At the DFT-PBEsol level, SiO2 (space group C2221) (at 2 GPa) shows a bulk modulus of 27 GPa. Experimentally, SiO2 (amorphous) at ambient pressure has a bulk modulus of 36 GPa (293 K, vitreous silica aged at 1000 C). According to DFT (r2SCAN), Au2Ag2Al (space group I4/mmm) has a calculated band gap of 0.00 eV.